We ran collision-limit rate theory on ωB97M-V//ωB97X-D3(BJ) on the gas-phase protolysis Ni(tmeda)ClF + HF → Ni(tmeda)F2 + HCl (tmeda: tetramethylethylenediamine) (remark: this method missed its lab check on rates; no saddle was found, and the real rate may be far lower) and found that its log10 of an upper bound on the high-pressure-limit rate coefficient in cm³ molecule⁻¹ s⁻¹ at 100 °C is -17.4, its log10 of an upper bound on the high-pressure-limit rate coefficient in cm³ molecule⁻¹ s⁻¹ at 200 °C is -15.6, its log10 of an upper bound on the high-pressure-limit rate coefficient in cm³ molecule⁻¹ s⁻¹ at 300 °C is -14.5 and its log10 of an upper bound on the high-pressure-limit rate coefficient in cm³ molecule⁻¹ s⁻¹ at 400 °C is -13.6.
We ran collision-limit rate theory on PW6B95-D3(BJ)//ωB97X-D3(BJ) on the gas-phase ligand-exchange reaction Ta(CH3)4Cl + Al(CH3)3 → Ta(CH3)5 + Al(CH3)2Cl (remark: not checked against measurements; no saddle was found, and the real rate may be far lower) and found that its log10 of an upper bound on the high-pressure-limit rate coefficient in cm³ molecule⁻¹ s⁻¹ at 100 °C is -11.8, its log10 of an upper bound on the high-pressure-limit rate coefficient in cm³ molecule⁻¹ s⁻¹ at 200 °C is -11.2, its log10 of an upper bound on the high-pressure-limit rate coefficient in cm³ molecule⁻¹ s⁻¹ at 300 °C is -10.8 and its log10 of an upper bound on the high-pressure-limit rate coefficient in cm³ molecule⁻¹ s⁻¹ at 400 °C is -10.5.
When the gas-phase protolysis AlH2Cl + H2 → AlH3 + HCl is calculated with collision-limit rate theory on CCSD(T)//ωB97X-D3(BJ) (remark: the same calculation in ωB97M-V missed its lab check on rates; no saddle was found, and the real rate may be far lower), the log10 of an upper bound on the high-pressure-limit rate coefficient in cm³ molecule⁻¹ s⁻¹ at 100 °C is -30.0, the log10 of an upper bound on the high-pressure-limit rate coefficient in cm³ molecule⁻¹ s⁻¹ at 200 °C is -25.5, the log10 of an upper bound on the high-pressure-limit rate coefficient in cm³ molecule⁻¹ s⁻¹ at 300 °C is -22.5 and the log10 of an upper bound on the high-pressure-limit rate coefficient in cm³ molecule⁻¹ s⁻¹ at 400 °C is -20.5.